DFT results

Q: What does PBEsol on HSE06 geometries give for Ga on As's site next to O on As's site in zinc-blende GaAs in F-43m (charge 0, spin 1/2, about C1 symmetry, nucleus: As with 4 Ga at 2.44 to 2.60 Å, 3.8 Å from the atom with the most spin)?
A: The ⁷⁵As nuclear quadrupole coupling constant is -15.8 MHz and the net spin within the atom's Voronoi cell is 0.024 electrons.